harmonic transition-state theory on r2SCAN+rVV10//rev-vdW-DF2 gives the MoCl5 + SiH3 → MoCl4 + SiH3Cl reaction with all species adsorbed on Si-terminated Mo5Si3(110) (remark: the same calculation in rev-vdW-DF2 missed its lab check on barriers; a bond is so stretched that an adsorbate may be little more than its pieces; a much lower path may exist; only an estimate, as no saddle converged; further bonds break past the saddle) a log10 of the backward rate constant in s⁻¹ (300 °C, per site at unit coverages) of -12.2. r2SCAN+rVV10 gives the reaction O-H* + W(NtBu)2(NMe2)2 → O-W(NtBu)2(NMe2)* + HNMe2 (first ligand exchange) on OH-covered a-InGaZnO4 with 6.9 OH sites per nm² (lateral cell size 1.16 nm²) (remark: one patch of a glass that a learned potential made) a zero-point correction to the adsorption energy before reaction of -0.01 eV and a zero-point correction to the reaction energy (from the separated reactants to the separated products) of 0.04 eV.